Compound	System	Theory	Remark	Result
m-HfO2	interstitial Ta (Ta_i), N↑ − N↓ equivalent to 0 μB at q = +3 and 1 μB at q = +2	HISS	the spin is unsure	mass-weighted atomic displacement between the relaxed +3 and +2 charge states 2.78 amu^½ Å; largest atom displacement on changing charge state, +3/+2 0.17 Å
β-Si3N4	Ta on the Si site (Ta_Si), N↑ − N↓ equivalent to 0 μB at q = +1 and 1 μB at q = 0	HSE06	-	mass-weighted atomic displacement between the relaxed +1 and 0 charge states 1.86 amu^½ Å; largest atom displacement on changing charge state, +1/0 0.12 Å